Calculated properties

PET-MAD-S 1.6+D3(BJ) (machine-learned potential) run on Zn6SeO5 [P31m] finished: E_mix (ref. ZnO and ZnSe, both P63mc) = 70.74 meV atom⁻¹
DFT-HSE06 run on Zn6Se5O [P31m] (remark: doubtful: it includes the strain energy of another functional's geometry) finished: E_mix (ref. ZnO and ZnSe, both P63mc) = 55.41 meV atom⁻¹